First-principles data

When cubic BaF$_{2}$(111) on top of 1L MoS$_{2}$ is calculated with r2SCAN+rVV10 (remark: an idealized interface; this method failed its lab check), the inverse interfacial capacitance density including ionic relaxation is 6.2 m²/F and the additional equivalent oxide thickness (EOT) including ionic relaxation is 2.2 angstrom. We ran r2SCAN+rVV10 on rhombohedral Ga$_{2}$O$_{3}$(0001) on top of fcc Pd(111) (remark: an idealized interface; this method failed its lab check) and found that its inverse interfacial capacitance density including ionic relaxation is -0.8 m²/F and its additional equivalent oxide thickness (EOT) including ionic relaxation is -0.3 angstrom. We ran r2SCAN+rVV10 on X$_{1}$-La$_{2}$SiO$_{5}$(010) on top of cubic Ir(111) (remark: an idealized interface; this method failed its lab check) and found that its inverse interfacial capacitance density including ionic relaxation is 0.6 m²/F and its additional equivalent oxide thickness (EOT) including ionic relaxation is 0.2 angstrom. When hexagonal BN(0001) on top of fcc Ag(111) is calculated with r2SCAN+rVV10 (remark: an idealized interface; this method failed its lab check), the inverse interfacial capacitance density including ionic relaxation is 1.0 m²/F and the additional equivalent oxide thickness (EOT) including ionic relaxation is 0.4 angstrom. We ran r2SCAN+rVV10 on orthorhombic YF$_{3}$(101) on top of cubic Fe(110) (remark: an idealized interface; this method failed its lab check) and found that its inverse interfacial capacitance density including ionic relaxation is 0.5 m²/F and its additional equivalent oxide thickness (EOT) including ionic relaxation is 0.2 angstrom. We ran r2SCAN+rVV10 on monoclinic Al$_{2}$O$_{3}$(100) on top of 1L WSe$_{2}$ (remark: an idealized interface; this method failed its lab check) and found that its inverse interfacial capacitance density including ionic relaxation is 8.3 m²/F and its additional equivalent oxide thickness (EOT) including ionic relaxation is 2.9 angstrom. When rock-salt MgO(100) on top of hexagonal Ru(10$\bar{1}$0) is calculated with r2SCAN+rVV10 (remark: an idealized interface; this method failed its lab check), the inverse interfacial capacitance density including ionic relaxation is -1.3 m²/F and the additional equivalent oxide thickness (EOT) including ionic relaxation is -0.5 angstrom. We ran r2SCAN+rVV10 on orthorhombic YF$_{3}$(010) on top of rutile RuO$_{2}$(100) (remark: an idealized interface; this method failed its lab check) and found that its inverse interfacial capacitance density including ionic relaxation is 1.0 m²/F and its additional equivalent oxide thickness (EOT) including ionic relaxation is 0.4 angstrom. We ran r2SCAN+rVV10 on ferroelectric orthorhombic HfO$_{2}$(110) on top of cubic RuAl(110) (remark: an idealized interface; this method failed its lab check) and found that its inverse interfacial capacitance density including ionic relaxation is 0.5 m²/F and its additional equivalent oxide thickness (EOT) including ionic relaxation is 0.2 angstrom. We ran r2SCAN+rVV10 on hexagonal BeO(10$\bar{1}$0) on top of fcc Al(100) (remark: an idealized interface; this method failed its lab check) and found that its inverse interfacial capacitance density including ionic relaxation is -2.1 m²/F and its additional equivalent oxide thickness (EOT) including ionic relaxation is -0.7 angstrom. We ran r2SCAN+rVV10 on zircon-type HfSiO$_{4}$(101) on top of hexagonal Co(0001) (remark: an idealized interface; this method failed its lab check) and found that its inverse interfacial capacitance density including ionic relaxation is 0.1 m²/F and its additional equivalent oxide thickness (EOT) including ionic relaxation is 0.0 angstrom. We ran r2SCAN+rVV10 on Pnma YF3(010) on Pm-3m RuAl(100) (remark: an idealized interface; this method failed its lab check) and found that its inverse interfacial capacitance density including ionic relaxation is 0.2 m²/F and its additional equivalent oxide thickness (EOT) including ionic relaxation is 0.1 angstrom.